Computed values

crystal & system & theory & remark & Zn 2p chemical shift in binding energy, referenced to the average of all Zn sites in the defect-free film [eV] \\
\hline
gallium zinc oxide (amorphous, 1 Ga per 5 Zn) & Zn atom (neighbours O at 1.91, 1.93, 2.01 and 2.01 Å; nearest metal Zn at 2.77 Å; 2.27 Å from the defect) at interstitial H (charge +1; as a hydroxyl; nearest metals Zn at 2.3 Å, Zn at 2.5 Å, Zn at 2.5 Å, Zn at 2.6 Å and Zn at 2.7 Å) & LAK ΔSCF on r²SCAN geometries & not checked against measurements; a learned potential made the glass; without the cell's charged background, about 0.2 eV higher per unit of positive charge & -0.17 \\
indium zinc oxide (amorphous, 1 In per 3 Zn) & Zn atom (neighbours O at 1.93, 1.97, 2.06 and 2.09 Å; nearest metal Zn at 3.01 Å; 2.94 Å from the defect) at an O vacancy (charge +2; the missing O was bonded to 4 Zn; nearest metals Zn at 1.5 Å, Zn at 1.9 Å, Zn at 2.8 Å, Zn at 2.9 Å and Zn at 3.0 Å) & r²SCAN ΔSCF & not checked against measurements; a learned potential made the glass; includes a lasting rearrangement of the glass; without the cell's charged background, about 0.2 eV higher per unit of positive charge & 0.15 \\
amorphous In-Zn oxide (In:Zn = 1:5) & Zn atom (neighbours O at 1.93, 1.94, 1.97 and 2.09 Å; nearest metal Zn at 2.97 Å; 2.36 Å from the defect) at interstitial H (charge +1; as a hydroxyl; nearest metals Zn at 2.4 Å, Zn at 2.6 Å, Zn at 2.6 Å, Zn at 2.8 Å and Zn at 2.9 Å) & HSE06 ΔSCF on r²SCAN geometries & not checked against measurements; a learned potential made the glass; includes a lasting rearrangement of the glass; without the cell's charged background, about 0.2 eV higher per unit of positive charge & 0.08 \\
gallium zinc oxide (amorphous, 1 Ga per 2 Zn) & Zn atom (with a share of the trapped electrons; neighbours O at 1.90, 1.99 and 2.29 Å; nearest metal Zn at 2.40 Å; 1.69 Å from the defect) at an O vacancy (charge 0; the missing O was bonded to 1 Ga and 3 Zn; nearest metals Zn at 1.7 Å, Zn at 1.8 Å, Zn at 1.9 Å, Ga at 3.0 Å and Zn at 3.2 Å) & HSE06 ΔSCF on r²SCAN geometries & not checked against measurements; a learned potential made the glass; includes a lasting rearrangement of the glass & -0.11 \\